Formula  System  Functional  Remark  Result
Sc/V co-substituted Pca2₁ Hf$_{0.5}$Zr$_{0.5}$O$_2$ (Sc on 9.38% of cation sites, V on 9.38% of cation sites)  zero external stress, single Hf$_{13}$Zr$_{13}$Sc$_3$V$_3$O$_{64}$ SQS cell, concerted ferroelectric switching via tetragonal geometry  PBEsol  not checked against measurements  switching barrier 39.4 meV per formula unit; energy of the reversed state relative to the start, with the dopants left in place 0.3 meV per formula unit; spontaneous polarization (half the charge switched along c) 44.6 μC/cm²
ABC-type thermal CoAl ALD on Al/Co-terminated CoAl(110) (A = Co$_2$(CO)$_8$, B = Al(N(CH$_3$)$_2$)3, C = H$_2$)  doses: 10 Pa for 2 s then 100 Pa for 10 s then 100 Pa for 10 s, with 5 s purges  a mean-field microkinetic model on optB88-vdW//rev-vdW-DF2 (worse than guessing on published processes)  this model missed its lab check; growth from the precursor alone may be false; the model has no sink for the precursor's carbon, so any that stays limits growth; unlimited, CVD-like growth from an endless supply of gas, off the film's composition, with solid C favoured  net Al growth per cycle (400 °C) 53 atoms/nm²